First-principles data

compound; case; method; remark; result
a free-standing (001) film of 6 cation layers cut from antipolar orthorhombic (Pbca) HfO2; indexed on a 10.0 × 5.2 × 5.0 Å cell, with 2 × (O replaced by 2 F) on each face per 52 Å² cell; one-shot HSE06 on r2SCAN+rVV10 orbitals and geometries; "not checked against measurements; the bare film is only metastable"; "energy of the exchange reaction between the bare film and HF, evolving H2O, per O replaced by 2 F (negative if exothermic) -2.557 eV; ionization energy shift with respect to the bare film (referenced to the bulk band edge, average of both faces) 1.27 eV"
free-standing ZrO2 slab (parent phase: polar orthorhombic Pca21, orientation: (100), cation layers: 6); polar c axis, 2 O adsorbed as peroxide per 26 Å² cell on each surface; one-shot HSE06 on r2SCAN+rVV10 orbitals and geometries; "not checked against measurements; the bare film is only metastable"; "ΔE_rxn for bare film + O2 → surface peroxide, per O added (negative if exothermic) 0.521 eV; ionization energy shift with respect to the bare film (referenced to the bulk band edge, average of both faces) 1.22 eV"
free-standing wurtzite (P6_3mc) AlN(0001) slab with 6 cation layers; 2×2 cell, with 1 × (Cl⁻ added on the positive face and H⁺ added on the negative face) per 33 Å² cell, faces named by its polarization as cut; r2SCAN on r2SCAN+rVV10 geometries; "not checked against measurements; the film left that phase as it relaxed, and what it became depends on the search; the bare film is only metastable"; ΔE per surface charge pair added by HCl uptake, vs. the bare slab (negative if favorable) -9.356 eV
substrate-free Hf0.5Zr0.5O2 film 6 cation layers thick, cut parallel to the (100) plane of the antipolar Pbca crystal; 2 HCl adsorbed on each side of the slab per 27 Å² cell, Hf and Zr on alternating planes, indexed to a 10.0 × 5.2 × 5.1 Å bulk cell; r2SCAN+rVV10; "not checked against measurements; the bare film is only metastable"; mean HCl uptake energy per molecule, relative to the adsorbate-free film (negative if downhill) -2.050 eV
free-standing θ-Al2O3(001) slab (C2/m) with 6 cation layers; Miller indices referred to a 11.8 × 2.9 × 5.6 Å cell, 2×1 surface cell, 2 HCl adsorbed per 34 Å² cell on each surface; LDA on r2SCAN+rVV10 geometries; not checked against measurements; mean HCl uptake energy per molecule, relative to the adsorbate-free film (negative if downhill) -2.578 eV